First-principles data

Compound & Space group & Case & Theory & Remark & Surface energy [J m-2] \\
\hline
layered LiCoO2 & R-3m & (11-20) surface, 7.0 Å film & optB86b-vdW & doubtful: it includes the strain energy of another functional's geometry & 2.6 \\